At the ωB97M-V//r2SCAN+rVV10 level, the ligand transfer O* + SF4 → O-SF3* + F*, which hands F to a top La atom (originally bonded to 6 O) on bare (0001) surface of hexagonal La₂O₃ (1.20 nm² cell) (remark: not checked against measurements) shows an adsorption energy before reaction (negative if bound) of -1.28 eV, a reaction energy (from the separated reactants to the product) of -1.82 eV and a reaction energy (from the separated reactants to the product, at the best site found) of -2.82 eV.